Computed values

With GGA-PBEsol, we obtain for Si(Ge) (site 2 of 3) in Cr6HoGe6 (space group P6/mmm, No. 191) (Si doping level: 5.56%) (remark: doubtful) an electronic DOS in a window of about ±0.4 eV centered on the Fermi energy of 1.065 states/eV per atom. With rev-vdW-DF2, we obtain for the (101) surface of Hf3Si2 (space group P4/mbm) (9.6 Å film) (remark: doubtful: it includes the strain energy of another functional's geometry) a surface energy per unit area of 2.64 J m⁻². With LDA, we obtain for an ultrathin sheet of CdI2 (space group P-3m1, No. 164) (thickness of 2 layers) a conduction band minimum below the vacuum level of 4.13 eV. With r²SCAN, we obtain for Ti substituting for Mg in MgO2 (space group Pa-3) (1 in 16) a substitution energy E_sub of 0.50 eV.